Computed values

At the HSE06 level, the (100) surface of BeCu2Br4 in I-42m, #121 (11.2 Å thick) shows an electron affinity of 2.98 eV.
According to LDA, the (100) surface of In4GaAs5 in I-4m2, #119 (4.2 Å thick) has an electron affinity of 3.98 eV.
At the r2SCAN level, the (110) surface of Mg2ZnO3 in Cmc21, #36 (9.8 Å thick) shows an electron affinity of 3.01 eV.
At the r2SCAN+D4 level, the (010) surface of Ga4N2PAs in Cm, #8 (5.3 Å thick) shows an electron affinity of 4.36 eV.
According to r2SCAN+D3(BJ), a sheet of In2S3 in Pbam, #55 (1 ML) has an electron affinity of 4.30 eV.
At the PBEsol level, the (11-20) surface of Al2NP in R3m, #160 (5.2 Å thick) shows an electron affinity of 4.44 eV.
According to r2SCAN, the (001) surface of TlAt in Fm-3m, #225 (14.0 Å thick) has an electron affinity of 2.98 eV.
At the HSE06+D3(BJ) level, a sheet of CdHgTe2 in P21/c, #14 (1 ML) shows an electron affinity of 3.87 eV.
According to PBEsol, the (001) surface of LaVO4 in I41/a, #88 (11.9 Å thick) has an electron affinity of 3.88 eV.
At the r2SCAN level, the (100) surface of In2Al3N5 in C2 (10.9 Å film) shows an electron affinity of 3.38 eV.
At the r2SCAN level, the (010) surface of Ag2SnSSe2 in Cmc21, #36 (3.6 Å thick) shows an electron affinity of 4.14 eV.
At the mBEEF level, the (100) surface of B5N4P in I-4, #82 (6.0 Å thick) shows an electron affinity of 4.03 eV.